Simulation summary

PBEsol run on GdRu₂ (Fd3̄m, #227), at the lattice parameters of GdFe₂ finished: mean density of states in a window of roughly ±0.2 eV centred on EF = 1.021 states/eV per atom, largest single-site spin moment (m_max) = 6.941 μ_B
PBEsol run on IrPd₅As (P4/mmm, #123) finished: mean density of states in a window of roughly ±0.2 eV centred on EF = 1.123 states/eV per atom, near-EF spin polarization = -28.29 %, isotropic shear modulus μ (Hill approximation) = 56.26 GPa, E_VRH = 154.3 GPa, c11 = 251.6 GPa, c12 = 188.8 GPa
PBEsol run on Zr₅Li (P4/mmm, #123) finished: mean density of states in a window of roughly ±0.2 eV centred on EF = 1.114 states/eV per atom, isotropic shear modulus μ (Hill approximation) = 30.56 GPa, E_VRH = 78.18 GPa, c11 = 127.7 GPa, c12 = 25.54 GPa, c13 = 48.77 GPa
TPSS run on CaLiBi (I4/mmm, #139), at the lattice parameters of CaMgBi finished: mean density of states in a window of roughly ±0.2 eV centred on EF = 0.336 states/eV per atom
r²SCAN+SOC run on Y4Ir3Pd (P4/mmm) finished: mean density of states in a window of roughly ±0.2 eV centred on EF = 0.486 states/eV per atom
BEEF-vdW run on Ti₆ZnAl (Pm3̄, #200) finished: mean density of states in a window of roughly ±0.2 eV centred on EF = 1.004 states/eV per atom
PBEsol run on LiLaAg2 (R-3m) finished: mean density of states in a window of roughly ±0.2 eV centred on EF = 0.694 states/eV per atom, average Fermi velocity = 4.333 10⁵ m/s, isotropic shear modulus μ (Hill approximation) = 21.05 GPa, E_VRH = 55.86 GPa, c11 = 81.86 GPa, c12 = 37.30 GPa
MS-B86bl run on Au₂SiSb (R3̄m, #166) finished: mean density of states in a window of roughly ±0.2 eV centred on EF = 0.389 states/eV per atom, average Fermi velocity = 10.88 10⁵ m/s
TM run on Fe₂Si (diiron silicide) (P3̄m1, #164), +1% biaxial strain parallel to (0001), zero out-of-plane strain finished: mean density of states in a window of roughly ±0.2 eV centred on EF = 0.448 states/eV per atom, near-EF spin polarization = 81.41 %, largest single-site spin moment (m_max) = 2.593 μ_B, strain energy = 4.056 meV per atom, mean in-plane stress σ∥ (positive = tensile) = 6.259 GPa
BLYP run on FeSb₂ (iron diantimonide) (I4/mcm, #140) finished: mean density of states in a window of roughly ±0.2 eV centred on EF = 0.870 states/eV per atom, near-EF spin polarization = -49.99 %, largest single-site spin moment (m_max) = 2.485 μ_B
HSE06 run on Nb4B2SnAs (P-6m2) finished: mean density of states in a window of roughly ±0.2 eV centred on EF = 0.302 states/eV per atom
HSE06 run on La₆Cd₃In (Pmm2, #25) (remark: doubtful) finished: mean density of states in a window of roughly ±0.2 eV centred on EF = 0.869 states/eV per atom